Simulation summary

TiGe2O6 (C2), (001) surface plane, 5.8 Å thick film; MACE-MPA-0+D3(BJ) (machine-learned potential); γ_surf: 1.5 J/m2